DFT results

Compound; Symmetry; System; Functional; Remark; Result
Ca2ScRuO6; Fm-3m, cubic; -; PBEsol+DMFT; not the ground state; "largest persistent d-electron local moment in the paramagnet 2.284 μ_B; instantaneous d-shell moment (maximum over sites) 2.610 μ_B"
Cu2Ti4SbP5; Fmm2, orthorhombic; -; PBEsol+DMFT; -; "largest persistent d-electron local moment in the paramagnet 0.134 μ_B; instantaneous d-shell moment (maximum over sites) 1.616 μ_B; effective mass enhancement 1.131"
WMoTe3Se; Cm, monoclinic; -; PBEsol+DMFT; -; "largest persistent d-electron local moment in the paramagnet 0.000 μ_B; instantaneous d-shell moment (maximum over sites) 1.787 μ_B"
NiAgTe; P4/nmm, tetragonal; keeping the NiCuTe lattice; PBEsol+DMFT; -; "largest persistent d-electron local moment in the paramagnet 0.060 μ_B; instantaneous d-shell moment (maximum over sites) 0.910 μ_B; effective mass enhancement 1.220"
MoAgGa2; P4/mmm, tetragonal; -; PBEsol+DMFT; -; "largest persistent d-electron local moment in the paramagnet 0.244 μ_B; instantaneous d-shell moment (maximum over sites) 1.778 μ_B; effective mass enhancement 1.176"
CoSi2; I4/mcm, tetragonal; -; PBEsol+DMFT; -; "largest persistent d-electron local moment in the paramagnet 0.051 μ_B; instantaneous d-shell moment (maximum over sites) 1.321 μ_B; effective mass enhancement 1.153"
CaNiAg; Imma, orthorhombic; -; PBEsol+DMFT; -; "largest persistent d-electron local moment in the paramagnet 0.107 μ_B; instantaneous d-shell moment (maximum over sites) 0.940 μ_B; effective mass enhancement 1.296"
C15 ZrCr2; -; -; PBEsol+DMFT; -; "largest persistent d-electron local moment in the paramagnet 0.207 μ_B; instantaneous d-shell moment (maximum over sites) 2.086 μ_B; effective mass enhancement 1.255"
CaMo2O4; I41/amd; +3.6% uniaxial strain along [100]; PBEsol+DMFT; -; "largest persistent d-electron local moment in the paramagnet 1.733 μ_B; instantaneous d-shell moment (maximum over sites) 2.227 μ_B"
TiTa3; Cmcm, orthorhombic; -; PBEsol+DMFT; -; "largest persistent d-electron local moment in the paramagnet 0.255 μ_B; instantaneous d-shell moment (maximum over sites) 1.624 μ_B; effective mass enhancement 1.072"
RuPd2NiGe2; P-4m2, tetragonal; -; PBEsol+DMFT; -; "largest persistent d-electron local moment in the paramagnet 0.216 μ_B; instantaneous d-shell moment (maximum over sites) 1.458 μ_B; effective mass enhancement 1.287"
Ta2NbN3; Ima2; -; PBEsol+DMFT; -; "largest persistent d-electron local moment in the paramagnet 0.052 μ_B; instantaneous d-shell moment (maximum over sites) 1.573 μ_B; effective mass enhancement 1.023"
VW3CN3; Pmm2, orthorhombic; -; PBEsol+DMFT; -; "largest persistent d-electron local moment in the paramagnet 0.160 μ_B; instantaneous d-shell moment (maximum over sites) 1.716 μ_B; effective mass enhancement 1.104"
CoCu5; C2/m; -; PBEsol+DMFT; -; "largest persistent d-electron local moment in the paramagnet 1.206 μ_B; instantaneous d-shell moment (maximum over sites) 1.667 μ_B; effective mass enhancement 3.327"
MoNiRu; P-6m2, hexagonal; -; PBEsol+DMFT; -; "largest persistent d-electron local moment in the paramagnet 0.185 μ_B; instantaneous d-shell moment (maximum over sites) 1.788 μ_B; effective mass enhancement 1.310"
RbNiAsF6; P3; on the lattice of RbNiSbF6; PBEsol+DMFT; -; "largest persistent d-electron local moment in the paramagnet 1.935 μ_B; instantaneous d-shell moment (maximum over sites) 1.952 μ_B"
VMn2Zn; P4/mmm, tetragonal; -; PBEsol+DMFT; -; "largest persistent d-electron local moment in the paramagnet 2.231 μ_B; instantaneous d-shell moment (maximum over sites) 2.874 μ_B"
Ni2AuGa; P4/mmm, tetragonal; -; PBEsol+DMFT; -; "largest persistent d-electron local moment in the paramagnet 0.086 μ_B; instantaneous d-shell moment (maximum over sites) 0.988 μ_B; effective mass enhancement 1.473"
TaNi2As2; P-3m1, trigonal; -; PBEsol+DMFT; -; "largest persistent d-electron local moment in the paramagnet 0.032 μ_B; instantaneous d-shell moment (maximum over sites) 0.977 μ_B; effective mass enhancement 1.146"
Nb2CrFe; Fm-3m, cubic; -; PBEsol+DMFT; -; "largest persistent d-electron local moment in the paramagnet 0.421 μ_B; instantaneous d-shell moment (maximum over sites) 1.851 μ_B; effective mass enhancement 1.430"
MgTi2Sn; P4/mmm, tetragonal; keeping the MgSc2Sn lattice; PBEsol+DMFT; -; "largest persistent d-electron local moment in the paramagnet 0.863 μ_B; instantaneous d-shell moment (maximum over sites) 1.881 μ_B; effective mass enhancement 1.894"
W3VSi2C6; P3m1, trigonal; -; PBEsol+DMFT; -; "largest persistent d-electron local moment in the paramagnet 0.204 μ_B; instantaneous d-shell moment (maximum over sites) 1.714 μ_B; effective mass enhancement 1.071"
MoPt2Au2; P-3m1, trigonal; uniaxial strain ε = -1% along [1-100]; PBEsol+DMFT; -; "largest persistent d-electron local moment in the paramagnet 0.193 μ_B; instantaneous d-shell moment (maximum over sites) 1.780 μ_B; effective mass enhancement 1.067"
Mn2As; P4/nmm, tetragonal; uniaxial strain ε = +1% along [100]; PBEsol+DMFT; -; "largest persistent d-electron local moment in the paramagnet 3.662 μ_B; instantaneous d-shell moment (maximum over sites) 3.790 μ_B"